Calculations on SiHCl3(ads) on Mo3Si(110) (Si-term., 3.7 PF3/nm² preadsorbed) (1.35 nm² surface supercell) with rev-vdW-DF2 yield a largest Cl-Si bond length inside the adsorbate of 2.05 Å and a d_Si–H of the adsorbed species of 1.49 Å.

With rev-vdW-DF2, we obtain for SiHCl3 adsorbed on a MnP-type RhSi(011) slab (axes b < a < c), Si-terminated and precovered with 10.1 F per nm² (1.58 nm² surface supercell) (remark: the surface itself rearranges; the layer rearranges into a lower form than its reference; may include a further rebuilding of the surface) a largest Cl-Si bond length inside the adsorbate of 2.08 Å and a d_Si–H of the adsorbed species of 1.47 Å.

With rev-vdW-DF2, we obtain for SiHCl3 adsorbate on tetragonal MoSi2(112) (Si termination) precovered with N(CH3)2 at 4.0 nm⁻² (1.24 nm² surface supercell) a largest Cl-Si bond length inside the adsorbate of 2.05 Å and a d_Si–H of the adsorbed species of 1.48 Å.

Calculations on Si2Cl6 adsorbed on Si-terminated PtSi(011) (axes b < a < c) carrying 15.8 preadsorbed Si per nm² (1.58 nm² surface supercell) with rev-vdW-DF2 (remark: the search may have missed a lower arrangement of the layer) yield a largest Cl-Si bond length inside the adsorbate of 2.06 Å and a Si-Si bond length of the adsorbed species of 2.37 Å.